Within rev-vdW-DF2, Zr2Lu3YP6 in Amm2, orthorhombic (remark: doubtful: it includes the strain energy of another functional's geometry) is found to have an Y2ZrP3–Lu2ZrP3 mixing energy (I4/mmm endmembers as reference) of 3.382 meV/atom.